- Al3Sc(111)/N/Al3Sc(111) contact (L1_2 leads, 3.5 N atoms/nm²), listed from the bottom up, close-packed rows parallel, the two leads twinned: DFT-r2SCAN (remark: an idealized interface) net Bader charge per area of the N -9.0 e/nm²